Computed values

orthorhombic Al2SiO5 (Cmcm) | DFT-r2SCAN | bulk elastic modulus: 237 GPa [experiment: Al2SiO5 (sillimanite, Pnma): bulk modulus = 164 GPa (298 K)]
BaTb2PdO5 (P4/mbm) | DFT-r2SCAN (remark: 4f levels left out) | calculated electronic band gap: 2.55 eV
orthorhombic K2SiAs2 (Ibam), (110) facet | DFT-r2SCAN | surface energy γ: 0.25 J/m^2
tetragonal TiS (P4/nmm) | DFT-r2SCAN | crystallographic density D_x: 4.10 g/cc | decomposition energy ΔE_d (compound minus competing phases): 170 meV atom⁻¹ | cohesive energy per atom: 5.30 eV per atom | electronic DOS g(E_F): 0.67 per eV per atom [experiment: TiS (P63/mmc): density = 4.57 g/cm³ (x-ray)]